DFT results

formula; space group; case; method; remark; result
(100) As2HfMn4 surface; P42/mnm; 6.9 Å thick film; PBEsol; doubtful; net moment 0.7 μB/atom
(010) C4Mo2NbTi surface; C2/m; 4.6 Å thick film; r2SCAN; -; "mean distance to the nearest neighbour 2.070 Å; distance between the film's outermost nuclei 3.204 Å; shortest distance between two atoms 2.023 Å"
(11-20) CoF6Rh surface; R-3; 12.4 Å thick film; r2SCAN+rVV10; -; largest spin moment on one atom 3.030 μB
BiGaHf2Pt2; I-42d; -; r2SCAN; -; hole mass (harmonic mean over directions) 0.342 m_e
(010) CdRb2S4Zn2 surface; C2/m; 7.7 Å thick film; PBEsol; -; electron affinity 3.1 eV
CaFe4O12Sr3; Amm2; K on the Sr site (site 3 of 3), 1/6 substitution; HSE06; -; substitution energy 4.9 eV
Ruddlesden-Popper Ba2O4Zr; I4/mmm; Si on the O site (next to 1 Zr), 1/20 substitution; TM; -; "net spin moment of the cell 2 μB; largest spin moment on one atom 0.461 μB"
(010) Al3La3Si surface; Imm2; 6.6 Å thick film; PET-MAD-S 1.6 (machine-learned potential); -; surface energy 1.2 J/m2
AlPt4Si3Sr2; P-4m2; neutral Pt monovacancy (site 3 of 3), 30-site supercell; HSE06; -; density of states within about 0.4 eV of the Fermi level 0.356 states/eV per atom
(110) Al5Fe4Ir surface; P4/mmm; 4.1 Å thick film; HSE06; -; theoretical band gap 0.0 eV
Fe6PtPdNi2; P4mm; (110) surface, 3.7 Å film; HSE06; -; theoretical band gap 0.0 eV
RhZn2Ga; P4/mmm; Co substituting for Rh, 1 in 8; r2SCAN+SOC; -; density of states within about 0.4 eV of the Fermi level 0.400 states/eV per atom